{"formula": "ScNi4Sn", "sg": "F-43m, cubic", "case": "r2SCAN-optimized geometry", "xc": "r2SCAN+SOC + Boltzmann transport with a constant relaxation time", "remark": "the same calculation in r2SCAN missed its lab check on Hall coefficients for a constant mean free path", "low-field ordinary Hall constant at 295 K (positive if hole-like) [×10⁻¹⁰ m³/C]": 2.32}
{"formula": "amorphous Al2O3 with a surface fluorine density of 7.2 nm⁻²", "case": "C atom (bonded to H and 3 F) of intact adsorbed CHF3, surface coverage 0.90 nm⁻²", "xc": "HSE06 ΔSCF on r2SCAN+rVV10 geometries", "remark": "not checked against measurements; one small patch, and a learned potential made the glass; the surface is metastable, as it has a lower form; less sure, as electrons probably drifted into a level that the hole pulls down", "C 1s core-level binding energy shift ΔEB referenced to C coordinated by H and 3 F in the free CHF3 molecule [eV]": 0.32}
{"formula": "Ru(0001) (bare) versus SiOCH, represented by methylated amorphous SiO2 with 2.8 Si–CH3 and 1.4 OH per nm²", "case": "initial uptake of tricarbonyl(trimethylenemethane)ruthenium after the inhibitor benzotriazole (100 Pa; a layer with a one-molecule gap in each cell wherever it stays), precursor gas at 10 Pa", "xc": "transition-state theory on r2SCAN+rVV10 (no better than guessing on published processes)", "remark": "this method missed its lab check on sticking probabilities; first steps on ideal surfaces, not a film's selectivity; one patch of a glass that a learned potential made; the limits are for a further step that takes 1 s or no time; the slab may have a lower form; this approach missed its lab check on selectivity; uptake on Ru(0001) may be too high; uptake on SiOCH may be too low", "lower limit of log10 r_uptake(Ru(0001)) − log10 r_uptake(SiOCH) at 250 °C": 9.7, "lower limit of log10 r_uptake(Ru(0001)) − log10 r_uptake(SiOCH) at 350 °C": 8.9, "upper bound for the uptake rate on Ru(0001) relative to that on SiOCH, as log10, at 250 °C": 11.1, "upper bound for the uptake rate on Ru(0001) relative to that on SiOCH, as log10, at 350 °C": 12.2}
{"formula": "aqueous SiH2-SiH2 in the ring SiH2(SiH2)4", "case": "prior to attack on the bond marked by the dash", "xc": "ωB97M-V/SMD//B3LYP-D4", "Si–Si(leaving group) Wiberg bond index": 1, "IAO partial charge of the central Si [e]": 0.21, "IAO charge on the leaving Si [e]": 0.22, "highest occupied MO energy [eV]": -9.359, "LUMO level (possibly a diffuse orbital) [eV]": 0.738}
{"formula": "O vacancy in the vicinity of the a-InGaZnO4/a-Al2O3 interface", "case": "d = 6.6 Å from interface 2 into a-InGaZnO4, first shell 2 Ga / 1 In / 1 Zn", "xc": "hybrid DFT (HSE06)", "remark": "one site in one model; shallow levels aren't counted; includes a wider rearrangement of the stack; a lower structure may be missing", "equilibrium charge state for EF = E_VBM of a-InGaZnO4 [e]": 2, "q at EF = E_CBM of amorphous InGaZnO4 [e]": 0.00}
{"formula": "wurtzite ZnO doped with 50% Mg on the cation sites", "case": "(0001) film, equibiaxial strain -2%, one SQS realization, cell contents Zn24Mg24O48", "xc": "r2SCAN+rVV10", "remark": "this method missed its lab check", "ordinary component of the high-frequency dielectric tensor, E ⊥ c": 3.39, "ε∞ parallel to c": 3.49}
{"formula": "gaseous RuO4", "case": "name: ruthenium tetroxide", "xc": "ωB97M-V//ωB97X-D3(BJ)", "O 2p weight in the excess-electron MO of the relaxed anion [%]": 60, "Ru 4d weight in the excess-electron MO of the relaxed anion [%]": 38, "rms radius of the anion orbital holding the extra electron after geometry relaxation [Å]": 1.6}
{"formula": "TaH3 + H⁻ channel of DEA to gaseous TaH4", "xc": "B2GP-PLYP-D3(BJ)//ωB97X-D3(BJ)", "remark": "not checked against measurements", "thermochemical threshold at 0 K [eV]": 2.46}
{"formula": "c-elemental silicon", "case": "substitutional N dopant (NSi), charge 0, spin 1/2, about C3v symmetry, nucleus: Si with 3 Si at 2.32 Å, with the most spin", "xc": "hybrid DFT (HSE06)", "remark": "the isotropic part lacks core polarization", "eigenvalue of A(²⁹Si) closest to zero [MHz]": -167, "middle principal silicon-29 HFC value by magnitude [MHz]": -167, "²⁹Si HF tensor principal value Aii (largest in magnitude) [MHz]": -348}
{"formula": "interstitial H in a non-crystalline In-Ga-Zn mixed oxide (In:Ga:Zn = 1:1:4 by moles of metal)", "case": "simulation cell of 156 atoms, sample ID 4", "xc": "HSE06 (relaxed in HSE06) + transition-state theory with r2SCAN prefactors", "remark": "a learned potential made the glass; the activation energy is too high, to judge by measurements", "Arrhenius activation energy of the defect diffusivity (q = +1, 100–400 °C) [eV]": 1.02, "log10 of the diffusion pre-exponential factor D0 in cm²/s, charge state +1, 100 to 400 °C": -1.4}
{"formula": "Sc in place of one Ru atom 2.1 Å below the Ru(0001) surface", "xc": "RPBE on rescaled rev-vdW-DF2 geometries", "remark": "the same calculation in rev-vdW-DF2 missed its lab check on pure metals", "substitution energy E_sub (Sc on the Ru site, elemental solid reference states) [eV]": -0.48, "ΔE_seg (this site minus the equivalent site at 4.2 Å depth) [eV]": -0.39}
{"formula": "amorphous InGaZnO4 (cooled at 270 K/ps)", "case": "Ga atom (bonded to 5 O; 3.48 Å from the defect) at interstitial H (charge -1; as a hydroxyl; nearest metals Ga at 2.5 Å, Zn at 2.6 Å, Zn at 2.7 Å, In at 2.7 Å and Zn at 2.8 Å)", "xc": "LAK on r2SCAN geometries", "remark": "such values missed their lab check; a learned potential made the glass; it may ionize in a larger cell; metals trap two of the electrons, and in HSE06 such forms are almost never as stable as charge +1; includes a lasting rearrangement of the glass; the sign means little, as η is near 1", "⁷¹Ga NMR quadrupolar coupling parameter C_Q [MHz]": -12.3}